crystal & symmetry & theory & elastic constant C$_{11}$ [GPa] & elastic constant C$_{12}$ [GPa] & elastic constant C$_{13}$ [GPa] & elastic constant C$_{22}$ [GPa] & elastic constant C$_{23}$ [GPa] & elastic constant C$_{33}$ [GPa] \\
\hline
LaPdGa & Pnma & r2SCAN & 110 & 53.1 & 71.2 & 131 & 83.2 & 103 \\